Calculations on a surface Ru atom (bonded to 9 Ru, and to O of the adsorbate; 1.1 Å below the adsorbate-free surface's top heavy atom; one of 2 alike) beside adsorbed atomic O on Ru(0001)-(2×2) with 0.25 ML of O in hcp sites (coverage 0.99 × 10¹⁴ cm⁻²) with RPBE ΔSCF on r²SCAN+rVV10 geometries (remark: a bond of the surface opens) yield a Ru 3d5/2 binding energy (referenced to the Fermi level, calibrated to one measured line) of 280.07 eV and an EB(Ru 3d5/2) − EB(substrate Ru 3d5/2) of 0.07 eV. Calculations on a surface Ru atom (bonded to 6 Al and 4 Ru, and to Cl of the adsorbate; level with the adsorbate-free surface's top heavy atom; one of 4 alike) beside reacted PCl3 (split into P (on Al and Ru) and 3 × Cl (on Al and Ru)) on clean RuAl(110) slab (coverage 1.00 × 10¹⁴ cm⁻²) with RPBE ΔSCF on r²SCAN+rVV10 geometries (remark: its lab check passed, but had no case like this; its calibration, in a metal, may not carry over; other products may be lower) yield a Ru 3d5/2 binding energy (referenced to the Fermi level, calibrated to one measured line) of 278.69 eV.